Simulation summary

Calculations on CH3OH(ads) on Ru(0001) with an initial acetylacetonate coverage of 2.5 per nm² (1.59 nm² cell, acac: acetylacetonate) with RPBE//rev-vdW-DF2 (remark: the same calculation in rev-vdW-DF2 missed its lab check on clean surfaces; the clean surface's cell may differ in width) yield a coverage-induced change in adsorption energy from the clean surface (positive if weaker) of 0.62 eV. Calculations on MoOCl3 adsorbed on Mo(110) precovered with 10.7 H per nm² (1.12 nm² cell) with r2SCAN+rVV10//rev-vdW-DF2 (remark: the same calculation in rev-vdW-DF2 missed its lab check on clean surfaces; it may split as it lands; an adsorbed state may be short-lived) yield a coverage-induced change in adsorption energy from the clean surface (positive if weaker) of 1.08 eV. With optB88-vdW//rev-vdW-DF2, we obtain for Ir(C2H4)2(acac) adsorbed on Ir(211) precovered with 1.6 acac per nm² (1.82 nm² cell, acac: acetylacetonate) (remark: the same calculation in rev-vdW-DF2 missed its lab check on clean surfaces; it may split as it lands; the layer has a lower arrangement that the search missed; the search may have missed a lower arrangement of the layer) a coverage-induced change in adsorption energy from the clean surface (positive if weaker) of 0.50 eV. Calculations on O2 adsorbate on Rh(211) predosed with 1.7 hfac per square nanometre (1.78 nm² cell, hfac: hexafluoroacetylacetonate) with rev-vdW-DF2 (remark: this method missed its lab check on clean surfaces; an adsorbed state may be short-lived; it may split as it lands; the layer has a lower arrangement that the search missed; the search may have missed a lower arrangement of the layer; the clean surface's cell may differ in width) yield a coverage-induced change in adsorption energy from the clean surface (positive if weaker) of 0.19 eV. Calculations on SiHCl3 adsorbed on Si-terminated tetragonal MoSi2(112) precovered with 2.4 (CH3)3CN per nm² (1.65 nm² cell) with optB88-vdW//rev-vdW-DF2 (remark: the same calculation in rev-vdW-DF2 missed its lab check on clean surfaces; the clean surface's cell may differ in width) yield a coverage-induced change in adsorption energy from the clean surface (positive if weaker) of -0.01 eV. With rev-vdW-DF2, we obtain for AlH(CH3)2 adsorbed on Al/Ni-terminated NiAl(110) precovered with 1.2 iPr-amd per nm² (1.64 nm² cell, iPr-amd: N,N'-diisopropylacetamidinate) (remark: this method missed its lab check on clean surfaces; the clean surface's cell may differ in width) a coverage-induced change in adsorption energy from the clean surface (positive if weaker) of 0.05 eV. Calculations on AlCl3* on Al/Sc-terminated Al3Sc(111) bearing 2.5 pre-adsorbed N,N′-dimethylacetamidinate (Me-amd) ligands per nm² (2.03 nm² cell, Me-amd: N,N'-dimethylacetamidinate) with rev-vdW-DF2 (remark: this method missed its lab check on clean surfaces; the layer rearranges into a higher form than its reference, and a lower one may exist; the clean surface's cell may differ in width) yield a coverage-induced change in adsorption energy from the clean surface (positive if weaker) of -0.02 eV. With RPBE//rev-vdW-DF2, we obtain for SiH3SiH2 adsorbed on Si-terminated Mo3Si(110) precovered with 3.7 PF3 per nm² (1.35 nm² cell) (remark: the same calculation in rev-vdW-DF2 missed its lab check on clean surfaces; the layer rearranges into a higher form than its reference, and a lower one may exist; an adsorbate has partly split) a coverage-induced change in adsorption energy from the clean surface (positive if weaker) of 1.22 eV. Calculations on SiH2I adsorbed on Ni-terminated δ-Ni2Si(100) (axes b < a < c) precovered with 5.7 Cl per nm² (1.05 nm² cell) with RPBE//rev-vdW-DF2 (remark: the same calculation in rev-vdW-DF2 missed its lab check on clean surfaces; a pose with a barely broken bond is lower; an adsorbed state may be short-lived) yield a coverage-induced change in adsorption energy from the clean surface (positive if weaker) of 0.80 eV. Calculations on SiH3N(CH3)2 adsorbed on Ru/Si-terminated CsCl-type RuSi(110) precovered with 7.2 Cl per nm² (0.97 nm² cell) with optB88-vdW//rev-vdW-DF2 (remark: the same calculation in rev-vdW-DF2 missed its lab check on clean surfaces; the surface itself rearranges; the layer rearranges into a higher form than its reference, and a lower one may exist; it may split as it lands) yield a coverage-induced change in adsorption energy from the clean surface (positive if weaker) of 0.67 eV. With r2SCAN+rVV10//rev-vdW-DF2, we obtain for atomic H adsorbed on Ni/Si-terminated NiSi(111) precovered with 1.3 iPr-amd per nm² (1.54 nm² cell, iPr-amd: N,N'-diisopropylacetamidinate) (remark: the same calculation in rev-vdW-DF2 missed its lab check on clean surfaces; the clean surface's cell may differ in width) a coverage-induced change in adsorption energy from the clean surface (positive if weaker) of 0.03 eV. With r2SCAN+rVV10//rev-vdW-DF2, we obtain for CO-precovered (6.6 nm⁻²) Al/Co-terminated CoAl(110) with AlH3(N(CH3)3) adsorbed (surface cell area 0.91 nm²) (remark: the same calculation in rev-vdW-DF2 missed its lab check on clean surfaces; it may split as it lands; the slab's lower magnetic state isn't used) a coverage-induced change in adsorption energy from the clean surface (positive if weaker) of 0.37 eV. With r2SCAN+rVV10//rev-vdW-DF2, we obtain for SiH3SiHSiH3 adsorbed on Si-terminated TaSi2(10-12) precovered with 7.9 CH3 per nm² (1.53 nm² cell) (remark: the same calculation in rev-vdW-DF2 missed its lab check on clean surfaces; the surface itself rearranges; the layer rearranges into a higher form than its reference, and a lower one may exist; an adsorbed state may be short-lived; an adsorbate has partly split; the layer has a lower arrangement that the search missed) a coverage-induced change in adsorption energy from the clean surface (positive if weaker) of 1.49 eV. With optB88-vdW//rev-vdW-DF2, we obtain for atomic I adsorbed on Co/Si-terminated CoSi(100) precovered with 1.9 (EtCp) per nm² (surface cell area 1.56 nm²) (remark: the same calculation in rev-vdW-DF2 missed its lab check on clean surfaces; the clean surface's cell may differ in width) a coverage-induced change in adsorption energy from the clean surface (positive if weaker) of -0.16 eV. Calculations on IrCl(CO)3 adsorbed on Si-terminated IrSi(011) (axes b < a < c) precovered with 3.8 N(CH3)2 per nm² (surface cell area 1.57 nm²) with RPBE//rev-vdW-DF2 (remark: the same calculation in rev-vdW-DF2 missed its lab check on clean surfaces; it may split as it lands; an adsorbed state may be short-lived; it binds differently on the clean surface) yield a coverage-induced change in adsorption energy from the clean surface (positive if weaker) of 2.02 eV. With rev-vdW-DF2, we obtain for Ti(N(CH3)2)2Cl2 adsorbed on Al-terminated Al3Ti(110) precovered with 5.0 C2H5 per nm² (surface cell area 1.4 nm²) (remark: this method missed its lab check on clean surfaces; it binds differently on the clean surface) a coverage-induced change in adsorption energy from the clean surface (positive if weaker) of 1.66 eV.